Simulation summary

| Formula | Space group | Case | Functional | Single-atom (Einstein) wavenumber (stiffest axis, with all other atoms held) [cm-1] |
|---|---|---|---|---|
| 4H-SiC | P63mc, #186 | V_{C}-F_{C}, 4H polytype, charge +3, C1 symmetry, atom: the defect's F, with 2 Si as neighbours | RPBE at r²SCAN's lattice | 286 |